First-principles data

Within ωB97M-V/SMD//B3LYP-D4, the first transition state in the aqueous cleavage of the Ge-Ge bond of GeF3-GeH3 (a cluster model of germanium) by HF (3 further explicit waters, etchant at 1 mol/L, associative path; at this point: Ge-F forms and H transfer) is found to have a Ge-Ge WBO (bond to leaving group) of 0.90, a charge of the central Ge in Knizia's intrinsic atomic orbital scheme of 1.46 e, an IAO atomic charge on the departing Ge atom of 0.36 e and a bond order (Wiberg) of the nascent Ge–F bond of 0.16.

the second transition state in the aqueous oxidation of the Ge-Ge bond of Ge(GeH3)(OH)2-GeH3 (a cluster model of germanium) by peracetic acid (3 further explicit waters, etchant at 1 mol/L, multistep oxidation; at this point: Ge-O forms, Ge-Ge breaks and O-O breaks) was studied in ωB97M-V/SMD//B3LYP-D4, where its Ge-Ge WBO (bond to leaving group) equals 0.69, its charge of the central Ge in Knizia's intrinsic atomic orbital scheme equals 1.01 e and its IAO atomic charge on the departing Ge atom equals 0.28 e.

the transition state in the aqueous oxidation of the Ge-Ge bond of GeH2(GeH3)-GeH3 (a cluster model of germanium) by Cl2 (3 further explicit waters, etchant at 1 mol/L, one-step oxidation; at this point: 2 Ge-Cl bonds form, Ge-Ge breaks and Cl-Cl breaks) was studied in ωB97M-V/SMD//B3LYP-D4, where its Ge-Ge WBO (bond to leaving group) equals 0.68, its charge of the central Ge in Knizia's intrinsic atomic orbital scheme equals 0.17 e, its IAO atomic charge on the departing Ge atom equals 0.39 e and its bond order (Wiberg) of the nascent Ge–Cl bond equals 0.28.

Within ωB97M-V/SMD//B3LYP-D4, the first intermediate in the aqueous cleavage of the Ge-Ge bond of Ge(GeH3)(OH)2-GeH3 (a cluster model of germanium) by water (3 further explicit waters, in pure water, associative path; at this point: adduct) is found to have a Ge-Ge WBO (bond to leaving group) of 0.93, a charge of the central Ge in Knizia's intrinsic atomic orbital scheme of 0.93 e and an IAO atomic charge on the departing Ge atom of 0.24 e.